Calculated properties

Task: estimate the DFT-r2SCAN result for CoH6Rb3 [Fm-3m] (+2.4% biaxial strain in the (111) plane).
Answer: effective mass of electrons 0.73 mₑ

Q: What does PBEsol+D3 give for OZn [R3m] (-3% biaxial strain in the (10-10) plane)?
A: The effective mass of electrons is 0.15 mₑ.
When unstrained OZn (phase not stated) is measured, the electron mass is 0.24 m_e (single crystal, bare mass, above LO phonon frequency, Faraday effect).

Q: What does v2-sregTM give for Br4Cl2Cs2Ti [I4/mmm] (remark: doubtful)?
A: The effective mass of electrons is 2.19 mₑ.

Task: estimate the DFT-HSE06 result for B3N4Sb [Cm] (on the lattice of AlB3N4).
Answer: effective mass of electrons 0.59 mₑ